Task: estimate the PET-OMat-S (machine-learned potential) result for Hf$_{3}$Ta$_{3}$Al$_{6}$C$_{10}$ (#164).
Answer: cell volume per atom 12 Å^3/atom